Simulation summary

cubic PbTe(100) on a tetragonal LaOBr(001) substrate | r2SCAN+rVV10 | work of separation: 0.232 J/m² | shortest distance across: 3.65 Å | interface dipole: 0.0693 eV
R-3m RbNdO2(10-14) on P-4m2 InGaP2(112) [zincblende (110)] | r2SCAN+rVV10 | work of separation: 0.604 J/m² | shortest distance across: 2.08 Å | interface dipole: -1.92 eV
Au(001)/LaOBr(001) (matlockite structure) | r2SCAN+rVV10 (remark: this method failed a lab check: a work of adhesion's change between two substrates) | work of separation: 0.430 J/m² | work of adhesion (at most twice the metal's surface energy): 0.425 J/m² | contact angle: 134 degrees
orthorhombic ZrPtGe(001) on a cubic Al(100) substrate | r2SCAN+rVV10 | work of separation: 3.71 J/m² | shortest distance across: 2.36 Å | contact potential: 0.481 eV